First-principles data

## A-type CoSi2/Si (Ir first, doping 3 × 10²⁰ cm⁻³)
VASP (PBE) results
E_F depth into the slab bands: 0.00 eV
log₁₀ ρ_c (n-type): -9.36 Ω cm²
log10 of ρ_c for the p-type contact: -8.49 Ω cm²